At the WC level, KHBr2 [R-3m] shows a ΔE_f of -1.12 eV per atom.
At the PET-MAD-S 1.6 (machine-learned potential) level, trigonal Cd6SSeTe4 [P3m1] (remark: without LO-TO splitting) shows a highest-frequency Γ mode without LO–TO splitting of 267 cm-1.
At the SevenNet-l3i5 (machine-learned potential) level, orthorhombic BiFe2SbO8 [Immm] (remark: not the ground state) shows an isotropic shear modulus μ (Hill approximation) of 67.44 GPa, a polycrystalline Young's modulus (Hill) of 177.7 GPa, a largest normal-mode wavenumber at the simulation cell's Brillouin-zone center of 662.6 cm-1, a ν (Hill average) of 0.317, a v_L (polycrystal) of 6.213 km/s and a polycrystalline shear wave velocity of 3.214 km/s.
At the SOGGA level, AgSbSe [Pnma] shows a V/N of 28.0 Å^3/atom.
At the r2SCAN meta-GGA level, tetragonal NbLaBa2O6 [I4/m] (+1.6% uniaxial strain along [100], other dimensions held) shows a total energy per atom referenced to zero strain of 2.318 meV atom⁻¹ and a uniaxial stress σ (positive in tension) of 2.833 GPa.
According to PET-OMat-S (machine-learned potential), tetragonal IrRhBaSi2 [I-4m2] has a V/N of 21.0 Å^3/atom.
According to HSE06 hybrid DFT, ScGa2AlN4 [P3m1] has a computed direct band gap of 3.714 eV.
According to r2SCAN+D3(BJ), monoclinic SrGeAs2O8 [C2/m] has a minimum optical phonon frequency ω_min at the Γ point (imaginary modes negative) of 36.86 cm-1, a mean clamped-ion dielectric constant of 3.134 and a directionally averaged long-wavelength refractive index of 1.770.
At the PET-OMAD-S (machine-learned potential) level, orthorhombic ordered Al0.5In0.5N [Pmn21] shows a Debye temperature Θ_D from the average sound velocity of 549.2 K.
At the r2SCAN meta-GGA level, rhombohedral AlBN2 [R3m] (+1.5% uniaxial strain along [0001]) shows a minimum optical phonon frequency ω_min at the Γ point (imaginary modes negative) of 168.2 cm-1, an average lattice thermal conductivity at room temperature of 34.06 W m-1 K-1, a κ_L perpendicular to c at room temperature of 36.74 W m-1 K-1 and an isotropic average of the lattice thermal conductivity tensor at room temperature in the absence of isotopic disorder of 34.60 W m-1 K-1.
At the MACE-MPA-0 (machine-learned potential) level, triclinic In2AgCuSe2Te2 [P1] (+0.75% shear strain between [010] and [100]) shows a minimum optical phonon frequency ω_min at the Γ point (imaginary modes negative) of 39.92 cm-1.
At the MS1 level, monoclinic ordered YSi0.75Ge0.25 [Cm] shows a V/N of 22.0 Å^3/atom.
According to WC, tetragonal BiGaPt2Zr2 [I-42d] has a computed band gap of 0.91 eV.
At the LDA+U level, monoclinic CdZnBa3Sb4 [Cm] shows a V/N of 32.0 Å^3/atom.
According to r2SCAN meta-GGA, K2ScRuO6 [Amm2] has a magnetization M of 0.10 Bohr magnetons per atom.
According to optB86b-vdW, tetragonal Pb3GeTe8 [P422] (remark: doubtful: it includes the strain energy of another functional's geometry) has an energy of mixing ΔE_mix (reference states: PbTe2 and GeTe2, both in space group I4/mcm) of 6.468 meV atom⁻¹.
According to r2SCAN meta-GGA, V3W2 [R-3m] has a near-Fermi-level density of states (DOS, window half-width ≈ 0.2 eV) of 1.020 states/eV per atom.
According to PET-OMAD-S (machine-learned potential), hexagonal CuPtNb [P-6m2] has an elastic stiffness constant C44 of 44.35 GPa, a ν (Hill average) of 0.346, a v_L (polycrystal) of 4.766 km/s, a polycrystalline shear wave velocity of 2.311 km/s and a Debye temperature Θ_D from the average sound velocity of 316.6 K.
At the GGA-PBEsol level, monoclinic Cd2Ca3Sb4 [C2/m] shows a minimum optical phonon frequency ω_min at the Γ point (imaginary modes negative) of 44.32 cm-1.
At the PET-OMat-S (machine-learned potential) level, hexagonal CuLuSi [P63mc] (remark: without LO-TO splitting) shows a highest-frequency Γ mode without LO–TO splitting of 325 cm-1.
At the r2SCAN meta-GGA level, tetragonal MoBa2O4 [I4/mmm] shows a minimum optical phonon frequency ω_min at the Γ point (imaginary modes negative) of 93.87 cm-1.
At the r2SCAN meta-GGA level, tetragonal IrCoLa2Ge2 [P-4m2] shows a V/N of 21.7 Å^3/atom.
According to SevenNet-0+D3(BJ) (machine-learned potential), monoclinic Ti2CaSrF10 [C2] has a V/N of 15.8 Å^3/atom.
At the MACE-MPA-0 (machine-learned potential) level, tetragonal NiW2 [I4/mcm] shows a minimum optical phonon frequency ω_min at the Γ point (imaginary modes negative) of 77.20 cm-1.